compound, space group, case, functional, remark, result
decomposition of adsorbed CH2CH(CH)O to adsorbed CH2CHO and adsorbed CH on the Ir(111) surface, -, -, optB88-vdW//rev-vdW-DF2, the same calculation in rev-vdW-DF2 missed its lab check, forward activation barrier from the adsorbed reactant 0.45 eV
substitutional N at the O site in a-InGaZnO with In:Ga:Zn = 2:3:1, -, -, r²SCAN, "a learned potential made the glass; not checked against measurements, and a related check on crystals missed", "σ[ε(+1/-1)], site-to-site 0.25 eV; standard deviation over sites of the (+1/-1) transition level above the valence band maximum 0.24 eV"
amorphous Al2O3 with 7.2 OH per nm², -, "reaction O-H* + MoO2Cl2 → O-MoO2Cl* + HCl at a full inhibitor layer of methanethiol (bound by MeSH + OH* → CH3S* + H2O; 4.5 per nm²), less one molecule per cell,, 1.11 nm² cell, gas at 10 Pa", transition-state theory on rev-vdW-DF2//r²SCAN+rVV10, not checked against measurements; an unconfirmed saddle; one patch of a glass that a learned potential made; the slab has a lower form; with estimated vibrations, log10 of the rate constant from the adsorbed state in s⁻¹ at 400 °C 2.8
a Si dangling bond (backed by three C) near the interface of SiO2 on the polar faces of 4H-SiC (model 3), -, "0.6 Å into the 4H-SiC from interface 1, the Si face, (0001), of 4H-SiC against SiO2, total charge +1, reaction: Si-H + H on an anion → bare Si + H2", HSE06, one path at one site in one model; the reactants have a lower arrangement; this method missed its lab check, "energy of the initial state relative to the neutral dangling bond alone, H2 in the gas and a hole at the valence edge of 4H-SiC -2.00 eV"
AlMe2Cl adsorbed on β-Si3N4(0001) with 6.0 Si-H and 6.0 NH per nm², -, "coverage 0.67 per nm², intact", RPBE-D3//r²SCAN+rVV10, "not checked against measurements; counts from the monomer, though the vapour can be largely dimers", E_ads (negative for stable adsorption) -1.06 eV
Zr4Al3, P6/mmm, -, RPBE//rev-vdW-DF2, not checked against measurements, free energy of formation at 200 °C from harmonic phonons -0.433 eV atom⁻¹; free energy of formation at 300 °C from harmonic phonons -0.427 eV atom⁻¹; free energy of formation at 400 °C from harmonic phonons -0.421 eV atom⁻¹
B_Si defect in the topmost plane of the Si-terminated (021) surface of ZrSi2, -, axes c < a < b, BEEF-vdW on rescaled rev-vdW-DF2 geometries, the same calculation in rev-vdW-DF2 missed its lab check on pure metals, substitution energy E_sub with BH3 gas minus 3/2 H2 as the B reservoir and solid Si as the Si reservoir 0.30 eV; ΔE_seg (this site minus the equivalent site at 5.6 Å depth) 0.63 eV
a-InGaZnO (In:Ga:Zn = 1:1:4), -, "O atom (bonded to 1 In and 3 Zn; 3.41 Å from the defect) at interstitial H (charge +1; as a hydroxyl; nearest metals Zn at 2.3 Å, Ga at 2.5 Å, Zn at 2.5 Å, In at 2.6 Å and Zn at 2.9 Å)", LAK on r²SCAN geometries, such values missed their lab check; a learned potential made the glass; includes a lasting rearrangement of the glass, ¹⁷O C_Q -2.46 MHz
"amorphous SiOC (9 at.% C, no H, modeled as Si42C10O64)", -, "reaction Si-O + HF → Si-F + H-O of one molecule with one Si-O bond, at one 1.68 Å bond picked for a low product, with the attacked Si bonded to 3 O and 1 C, and the leaving O to 2 Si at an angle of 125° to the bond, with the molecule beside it, before it reacts", r²SCAN+rVV10, the glass is a bond-switching model, "internuclear distance r between the attacked silicon and the leaving oxygen 1.71 Å; Si(attacked)–F(molecule) distance 3.29 Å; F–H distance (F from the molecule, H the transferred atom) 0.95 Å; d(O_leaving–H_transferred) 1.82 Å"
TiSi2 (titanium disilicide), Fddd, "free-standing 1.07 nm thick (001) film, axes chosen so that a < b < c, 5-atomic-layer slab, ordered nitrogen overlayer on the upper surface, coverage 5.1 atoms nm⁻², 300 K, current in the [1-10] direction", RPBE on rescaled r²SCAN geometries, not checked against measurements, Sharvin conductance per width G_Sh/W at a Fermi-level offset of -0.2 eV 5.74 G₀/nm; Sharvin conductance per width G_Sh/W at a Fermi-level offset of -0.1 eV 4.90 G₀/nm; Sharvin conductance per width G_Sh/W at a Fermi-level offset of +0.1 eV 5.59 G₀/nm; Sharvin conductance per width G_Sh/W at a Fermi-level offset of +0.2 eV 6.18 G₀/nm
amorphous InGaZnO4, -, "O atom (bonded to 1 In and 3 Zn; 3.68 Å from the defect) at interstitial H (charge -1; as a hydroxyl; nearest metals Ga at 2.3 Å, Ga at 2.5 Å, Zn at 2.8 Å, In at 2.9 Å and In at 3.0 Å)", HSE06 on r²SCAN geometries, "such values missed their lab check; a learned potential made the glass; it may ionize in a larger cell; metals trap two of the electrons, and in HSE06 such forms are almost never as stable as charge +1; includes a lasting rearrangement of the glass", ¹⁷O C_Q 1.96 MHz
"orthorhombic antipolar ZrO2 (space group No. 61, Pbca) containing lanthanum on 18.8% of its cation sites and charge-balancing oxygen vacancies on 4.69% of its O sites", -, "stress-free, Zr26La6O61 SQS supercell, one configuration", r²SCAN, not checked against measurements, "min(a_pc, b_pc, c_pc) 5.186 Å; median of the three pseudocubic lattice parameters 5.216 Å; longest pseudocubic lattice constant 5.321 Å"
polar dissociation of an isolated RhOBr molecule to RhO⁺ and Br⁻ by electron impact, -, -, ωB97M-V//ωB97X-D3(BJ), not checked against measurements, thermochemical reaction threshold ΔE(0 K) 8.01 eV
freestanding 1T-HfSe2 monolayer with one Hf adatom, -, -, rev-vdW-DF2, such values missed their lab check, "(+2/+1) level relative to the valence band maximum 0.03 eV; (+2/+1) level's depth below the conduction band minimum 0.54 eV; Fermi-level position of the +2/+1 charge-state transition, with the vacuum level as zero -5.66 eV; (+1/0) level relative to the valence band maximum 0.14 eV; (+1/0) level's depth below the conduction band minimum 0.42 eV; Fermi-level position of the +1/0 charge-state transition, with the vacuum level as zero -5.55 eV"
Na interstitial in a-ZrSiO4, -, "q = +1 e, averaged over the simulation cells", r²SCAN, not checked against measurements; a learned potential made the glass, diffusion barrier for 10 Å of travel starting at the global-minimum site 1.65 eV
Si–Si bond cleavage in the silicon cluster model SiH2(SiH3)-SiH3 by HF and H3O⁺ in aqueous solution, -, "1 M pre-complexed etchant, +3 explicit H2O, direct reaction, no adduct formed", ωB97M-V/SMD//B3LYP-D4, this method missed its lab check, "E_elec(RC) rel. to isolated reactants -19.2 kJ/mol; electronic energy of the transition state relative to the separated reactants (Si-F forms, Si-Si breaks and 3 H transfers) 77.7 kJ/mol; relative electronic energy of the product complex (separated reactants set to zero) -98.2 kJ/mol"
Zn/Hf co-substituted wurtzite Al0.67Sc0.33N with cation-site fractions of 8.33% Zn and 8.33% Hf, -, "stress-free, Al24Sc16Hf4Zn4N48 SQS supercell, one configuration", HSE06, the same calculation in r2SCAN+rVV10 missed its lab check, high-frequency relative permittivity ε_∞ perpendicular to c 5.05; ε∞ (E ∥ c) 5.36
free-standing (111) slab of polar orthorhombic (Pca21) Hf0.5Zr0.5O2 with 6 cation layers, -, "P_s along c, interleaved Hf and Zr atomic layers, H⁺(ads) on the negative surface and OH⁻(ads) on the positive, 1 each per 45 Å² cell", LDA on r²SCAN+rVV10 geometries, not checked against measurements, "surface energy σ (mean of both faces, relative to the crystal and free H2O at 0 K) 1.14 J/m^2; energy measured from the monoclinic (P21/c) bulk and a reservoir of free H2O at 0 K 311.8 meV per cation; relative energy of the parent bulk polymorph, referenced to bulk monoclinic P21/c 43.3 meV per cation; reaction energy relative to the bare film per pair of charges added to the surfaces, with uptake of H2O (negative if favorable) -2.736 eV"
heavily doped Ge (Fd-3m) with B substituting for 1.85% of the host atoms (8.1×10²⁰ cm⁻³), -, "periodic dopants in the neutral charge state, undoped r2SCAN lattice vectors, spin-orbit effects omitted, bottom of the conduction band taken at L", HSE06 on r²SCAN geometries, this method missed its lab check; the band edge that is followed isn't the host's outermost in this method, "theoretical energy gap change due to doping, between the band edges of host character -0.063 eV"
aqueous cleavage of the B-O bond of B(OH)2-OSi(OH)3 (a cluster model of borosilicate glass) by H2O2 (keeping its O-O bond), -, "3 additional explicit water molecules, 1 M etchant, associative mechanism", ωB97M-V/SMD//B3LYP-D4, this method missed its lab check, relative electronic energy of the product complex (separated reactants set to zero) -38.0 kJ/mol
clean Mo(110) surface versus an a-SiO2 surface with 4.1 OH groups per nm², -, "initial uptake of MoCl5 after the inhibitor bis(dimethylamino)dimethylsilane (100 Pa; a full layer wherever it stays), 10 Pa precursor partial pressure", transition-state theory on rev-vdW-DF2//r²SCAN+rVV10 (no better than guessing on published processes), "this method missed its lab check on sticking probabilities; first steps on ideal surfaces, not a film's selectivity; one patch of a glass that a learned potential made; the slab has a lower form; this approach missed its lab check on selectivity; uptake on Mo(110) is rough", log10 of the uptake rate ratio of Mo(110) to SiO2 at 250 °C 9.2
gas-phase ion-pair formation e⁻ + InMe2(nPr) → InMe2⁻ + nPr⁺ (rearranged) + e⁻, -, -, ωB97M-V//ωB97X-D3(BJ), not checked against measurements, thermochemical reaction threshold ΔE(0 K) 8.41 eV
"a 4-atom Cu cluster on bare Si(100), with buckled dimers (p(2×2))", -, unreacted with the surface, PBEsol, the same calculation in r2SCAN+rVV10 missed its lab check; an atom lies within the surface, energy of the heaped or upright form less the flat-lying form 0.15 eV
the reaction H2O* + O* → 2 OH* on Ru(0001), -, -, rev-vdW-DF2, not checked against measurements, ΔE_r (each adsorbed species calculated separately) 0.20 eV
"loss of one H atom from adsorbed CH2C to the Al/Sc-terminated Al3Sc(111) surface, leaving CHC* and H*", -, -, r²SCAN+rVV10//rev-vdW-DF2, the same calculation in rev-vdW-DF2 missed its lab check, forward activation barrier from the adsorbed reactant 1.01 eV
hydrogen interstitial near the heterointerface of an amorphous ZrO2 film on amorphous SiO2, -, "0.8 Å inside a-SiO2 from interface 1, coordinated by 1 O (q = +1) or 1 Zr (q = -1)", HSE06, "one site in one model; the H stays a proton, with its electrons on the stack's own atoms; this method missed its lab check", "isotropic Zr-91 hyperfine coupling constant of the atom with the largest spin density, charge state 0 -109.9 MHz"
SiC, P63mc, "4H polytype, in compression along [2-1-10], other stresses relaxed", r²SCAN, -, length of the most stretched Si–C bond at 0% compressive strain 1.882 Å; length of the most stretched Si–C bond at 0.8% compressive strain 1.882 Å; length of the most stretched Si–C bond at 2% compressive strain 1.880 Å; length of the most stretched Si–C bond at 4% compressive strain 1.877 Å; length of the most stretched Si–C bond at 6% compressive strain 1.874 Å; length of the most stretched Si–C bond at 8% compressive strain 1.869 Å
gaseous Fe(NO)2⁺, -, cation of: dinitrosyliron, ωB97M-V//ωB97X-D3(BJ), spin-contaminated, ground state multiplicity M 2
gaseous ZrF(NH2), -, name: amidofluorozirconium, ωB97X-D3(BJ), a ground state's spin is unsure, zero-point vibrational energy (ZPVE) 0.695 eV; lowest harmonic vibrational wavenumber 133 cm⁻¹; highest harmonic frequency ω_max 3635 cm⁻¹
MoCl4 on O/Mo(110) at an O precoverage of 6.2 atoms/nm², -, lateral cell area: 1.12 nm², optB88-vdW//rev-vdW-DF2, "the same calculation in rev-vdW-DF2 missed its lab check on clean surfaces; the layer rearranges into a higher form than its reference, and a lower one may exist; it may split as it lands", adsorption energy (negative values indicate binding) -4.54 eV
amorphous HfO2 with 6.7 OH per nm², -, "reaction O-H* + Zr(NMe2)4 → O-Zr(NMe2)3* + HNMe2 (Zr(NMe2)4 = tetrakis(dimethylamido)zirconium), 1.19 nm² cell, gas at 10 Pa", transition-state theory on optB88-vdW//r²SCAN+rVV10, r2SCAN+rVV10 missed its lab check on sticking probabilities; an upper limit; no saddle was found; one patch of a glass that a learned potential made; with estimated vibrations, decadic logarithm of the reaction probability per incident molecule at 250 °C 0.0
AlN (aluminum nitride), -, "Ba_Al center, charge state -1, free-carrier scattering neglected, defect concentration 1 × 10²⁰ cm⁻³, directionally averaged", r²SCAN + T-matrix and Boltzmann transport, this method missed its lab check on dopants that give free carriers; the defect's scattering is probably a little low, lattice thermal conductivity κ_L at 200 K 125 W/m-K; lattice thermal conductivity κ_L at 400 K 84.5 W/m-K; lattice thermal conductivity κ_L at 600 K 64.6 W/m-K